First-principles data

When one As atom filling a single Al vacancy 2.1 Å beneath the Al/Ni-terminated (110) facet of NiAl is calculated with rev-vdW-DF2, the perpendicular height of arsenic measured from the outermost atoms of the clean surface is -2.11 angstrom, the As displacement from the ideal lattice site is 0.02 angstrom, the shortest As–Ni distance is 2.37 angstrom, the As Bader charge is -0.27 e and the largest atomic displacement in the host lattice is 0.11 angstrom.
We ran rev-vdW-DF2 on the NiSi(010) slab with one As atom substituted at the Si site 5.0 Å below its Ni/Si-terminated surface (axes b < a < c) and found that its perpendicular height of arsenic measured from the outermost atoms of the clean surface is -4.95 angstrom, its As displacement from the ideal lattice site is 0.04 angstrom, its shortest As–Ni distance is 2.31 angstrom, its shortest As–Si distance is 2.74 angstrom, its As Bader charge is -0.05 e and its largest atomic displacement in the host lattice is 0.09 angstrom.